chalcopyrite Ga2AsP (I-42d) by r2SCAN → density 4.75 g/cm³, energy above competing phases 3 meV/atom, cohesive energy 3.47 eV/atom
CoZn2Ga2 intermetallic (Pn-3m) by r2SCAN → density 6.75 g/cm³, cohesive energy 2.74 eV/atom, states at Fermi level 0.41 per eV per atom